DFT results

We ran PBEsol on the band of the O-H stretch of hydrogen-bonded OH bonded to Si (the 3rd highest in wavenumber of 3 such; one mode per cell) at the reacting site after the step O-H* + SiMe3(NMe2) → O-SiMe2(NMe2)* + CH4 on amorphous SiO₂ with 4.1 OH/nm² (1.5 nm² supercell) (remark: not checked against measurements; one small patch, and a learned potential made the glass; the product may have lower forms) and found that its infrared intensity (per cell, field normal to the surface) is 330 km/mol. We ran r2SCAN+rVV10 on the band of the umbrella of CH3 bonded to Si (one mode per cell) at the reacting site after the step SiH3CH3(g) → SiH2CH3* + H* (at neighbouring atoms of two dimers in one row (bare Si and bare Ge)) on pristine Si(001)(2×1) (2.4 nm² supercell) (remark: not checked against measurements; this method's intensities are noisy on Si and Ge, and weak ones by twofold or more; the product may have lower forms) and found that its infrared intensity (per cell, field normal to the surface) is 3.8 km/mol. We ran PBEsol on the band of the rock of NH2 bonded to Si (3 modes per cell) at the reacting site before the step N-H* + HfCp(NMe2)3 → N-Hf(C5H5)(NMe2)2* + HNMe2 on (0001) face of beta-Si₃N₄ carrying 6.0 NH₂ sites and 6.0 NH sites per nm² (1.5 nm² supercell) (remark: not checked against measurements) and found that its infrared intensity (per cell, field normal to the surface) is 1.7 km/mol. We ran rev-vdW-DF2 on the band of the N-C stretch of CH2 bonded to C and N (mixed with the N-C stretch of CH3 bonded to N; skeletal bend at Hf bonded to Ge and three N; one mode per cell) at the reacting site after the step Ge-H* + Hf(NEtMe)4 → Ge-Hf(NEtMe)3* + HNEtMe on Ge(100)-(2×1), with one H on each dimer atom (1.3 nm² cell) (remark: not checked against measurements; the product may have lower forms) and found that its infrared intensity (per cell, field normal to the surface) is 12 km/mol. When the band of the wag of NH2 bonded to Al and Hf (mixed with the twist of NH2 bonded to Al and Hf; one mode per cell) at the reacting site after the step N-H* + HfCl4 → N-HfCl3* + HCl on AlN(101̄0) surface with each top-layer Al capped by one NH₂ and each top-layer N by one H (0.9 nm² supercell) is calculated with HSE06-D3(BJ) (remark: not checked against measurements; the product may have lower forms), the infrared intensity (per cell, field normal to the surface) is 38 km/mol. We ran rev-vdW-DF2 on the band of the N-H stretch of NH bonded to N and two Ru (one mode per cell) at the reacting site after the step N2H4 → NHNH2* + H* (N2H4 dissociates at a bond to H) on uncovered (0001) face of ruthenium (1.0 nm² supercell) (remark: not checked against measurements; the product may have lower forms) and found that its infrared intensity (per cell, field normal to the surface) is 1.3 km/mol. We ran r2SCAN+rVV10 on the band of the Si-H stretch of SiH bonded to two Cl and Si (one mode per cell) at the reacting site after the step SiH2Cl2(g) → SiHCl2* + H* (at the two atoms of one dimer (bare Si and bare Si)) on clean Si0.25Ge0.75(001)-2×1 (2.5 nm² supercell) (remark: not checked against measurements; this method's intensities are noisy on Si and Ge, and weak ones by twofold or more; the product may have lower forms) and found that its infrared intensity (per cell, field normal to the surface) is 0.3 km/mol. We ran rev-vdW-DF2 on the band of the Si-H stretch of SiH bonded to Ge and two Si (one mode per cell) at the reacting site after the step AsH3(g) → AsH2* + H* (at the two atoms of one dimer (bare Si and bare Si)) on clean Si0.5Ge0.5(001)-2×1 (2.5 nm² supercell) (remark: not checked against measurements; the product may have lower forms) and found that its infrared intensity (per cell, field normal to the surface) is 14 km/mol. We ran r2SCAN+rVV10 on the band of the bend of OH bonded to three La (the 2nd highest in wavenumber of 6 such; one mode per cell) on (0001)-oriented hexagonal La₂O₃ with a hydroxylated surface (OH coverage: 10.0 nm⁻²) (1.2 nm² supercell) (remark: not checked against measurements; one of several forms of this termination) and found that its infrared intensity (per cell, field normal to the surface) is 2.2 km/mol. When the band of the O-H stretch of hydrogen-bonded OH bonded to two Al (the 4th highest in wavenumber of 4 such; one mode per cell) at the reacting site before the step O-H* + O-MoF5* → (O)2MoF4* + HF (earlier: MoF6 binds at O-H and loses F as HF) on hydroxylated α-Al2O3(0001), with 15.3 bridging OH per nm² (1.4 nm² cell) is calculated with PBEsol (remark: not checked against measurements), the infrared intensity (per cell, field normal to the surface) is 0.2 km/mol. When the band of the bend of SiH bonded to two C and Si (the lower in wavenumber of 2 such; one mode per cell) at the reacting site after the step C2H2(g) → C2H2* (at the two atoms of one dimer (bare Si and bare Si)) on otherwise H-covered 3C-SiC(001)-2×1 (1.5 nm² supercell) is calculated with PBEsol (remark: not checked against measurements; the product may have lower forms; less sure, as it couples to atoms that were held; rough, from few k-points), the infrared intensity (per cell, summed over both in-plane directions) is 290 km/mol. We ran r2SCAN+rVV10 on the band of the O-H stretch of hydrogen-bonded OH bonded to two Ga (the highest in wavenumber of 4 such; 2 modes per cell) on hydroxylated β-Ga2O3(010), with 5.8 terminal OH and 5.8 bridging OH per nm² (1.4 nm² cell) (remark: not checked against measurements; noisy force constants) and found that its infrared intensity (per cell, field normal to the surface) is 61 km/mol. When the band of the bend of CH bonded to three C (2 modes per cell) at the reacting site before the step C-H* + HfCl4 → C-HfCl3* + HCl on H-terminated diamond(111) (one H per surface C atom) (0.9 nm² supercell) is calculated with rev-vdW-DF2 (remark: not checked against measurements), the infrared intensity (per cell, field normal to the surface) is 0.0 km/mol. When the band of the torsion of OH bonded to Ga (the 4th highest in wavenumber of 4 such; one mode per cell) on GaN(0001), with OH on three in four of the top Ga atoms and H2O on the rest (1.0 nm² cell) is calculated with PBEsol (remark: not checked against measurements; the slab has an unscreened polarization field), the infrared intensity (per cell, field normal to the surface) is 2.0 km/mol. When the band of the bend of OH bonded to Hf (one mode per cell) at the reacting site after the step (O)2HfCl2* + H2O → (O)2HfCl(OH)* + HCl (earlier: HfCl4 binds at O-H and loses Cl as HCl, then the grafted group loses Cl as HCl to another O-H) on hydroxylated (1̄11)-oriented monoclinic HfO₂ surface with 2.3 × 10¹⁴ terminal and 2.3 × 10¹⁴ bridging OH per cm² (1.3 nm² supercell) is calculated with r2SCAN+rVV10 (remark: not checked against measurements; the product may have lower forms), the infrared intensity (per cell, field normal to the surface) is 17 km/mol.